α-cristobalite SiO2(101) slab terminated by 4.9 single Si–OH groups per nm² of surface, etch step (*O)2SiF2 + CH2F2(g) → (*O)SiF3 + *OCH2F (CH2F2 breaking the Si-O back bond; once the site has reacted with 1 HF), 1.63 nm² cell by rev-vdW-DF2//r2SCAN+rVV10 (remark: r2SCAN+rVV10 missed its lab check on barriers) -> activation barrier (from the adsorbed state) 2.20 eV, transition-state energy (relative to the separated reactants) 1.92 eV, reverse barrier 1.95 eV, overall barrier (largest rise from any state to a later one) 2.20 eV
otherwise H-covered Si(110), reaction Br* + H* → HBr(g) (recombinative desorption) at two bonded surface atoms (Si-Br and Si-H), 1.25 nm² cell by r2SCAN+rVV10 (remark: this method missed its lab check on barriers; the saddle may be that of another motion) -> activation barrier 2.89 eV, reverse barrier (from the adsorbed products) 0.08 eV, overall barrier (largest rise from any state to a later one, desorption included) 3.17 eV
a-Si3N4 with an areal density of 4.3 per nm² for NH2 and 4.3 per nm² for NH, reaction C2H7ClNSi* + H* → C2H8ClNSi at a full inhibitor layer of dichlorodimethylsilane (bound by SiMe2Cl2 + H* → SiC2H6Cl* + HCl; 2.6 per nm²), 1.16 nm² cell by optB88-vdW//r2SCAN+rVV10 (remark: r2SCAN+rVV10 missed its lab check on layers' densities and losses; its edge-sharing tetrahedra may be unusually reactive; one patch of a glass that a learned potential made; the products lie above the transition state; the slab has a lower form) -> activation barrier 2.33 eV
H-covered Si(111) surface, apart from the reacting sites, reaction Cl* + H* → HCl(g) (recombinative desorption) at two neighbouring top atoms (Ge-Cl and Ge-H), 1.15 nm² cell by RPBE//r2SCAN+rVV10 (remark: r2SCAN+rVV10 missed its lab check on barriers; a state with two lone dangling bonds may have a lower, spin-polarized form; the saddle may be that of another motion) -> activation barrier 1.90 eV, reverse barrier (from the adsorbed products) 0.02 eV, overall barrier (largest rise from any state to a later one, desorption included) 2.01 eV
a-TiO2 with an OH site density of 4.1 sites/nm², reaction O-H* + HfCp2Cl2 → O-Hf(C5H5)Cl2* + CpH (with further changes of bonds; HfCp2Cl2 = dichlorobis(cyclopentadienyl)hafnium), 1.46 nm² cell by HSE06-D3(BJ)//r2SCAN+rVV10 (remark: r2SCAN+rVV10 missed its lab check on barriers; one patch of a glass that a learned potential made) -> activation barrier (from the adsorbed state) 0.82 eV, transition-state energy (relative to the separated reactants) -0.84 eV
wurtzite CoO(0001) with 5.7 bridging OH per nm² (a model of cobalt's native oxide), reaction O-H* + Hf(NEtMe)4 → O-Hf(NEtMe)3* + HNEtMe (Hf(NEtMe)4 = tetrakis(ethylmethylamido)hafnium), 1.40 nm² cell by r2SCAN+rVV10 (remark: this method missed its lab check on barriers; includes a rearrangement of the surface) -> activation barrier (from the adsorbed state) 0.26 eV